Calculated properties

Calculations on B on Si's site next to C on Si's site in β-Si3N4 in P63/m (charge +1, spin 1, about Cs symmetry, nucleus: N with 3 Si at 1.73 to 1.75 Å, 2.79 Å from the atom with the most spin, mean of 2 alike) with HSE yield an isotropic ¹⁴N hyperfine coupling a of 2.40 MHz, an axial ¹⁴N hyperfine coupling b (A∥ = a + 2b) of 1.68 MHz, a quadrupole coupling eQVzz/h of ¹⁴N of -1.97 MHz, a field-gradient asymmetry η of 0.23, a net spin on the atom (in its Voronoi cell) of 0.053 electrons and a net s spin on the atom (in its PAW sphere) of 0.002 electrons.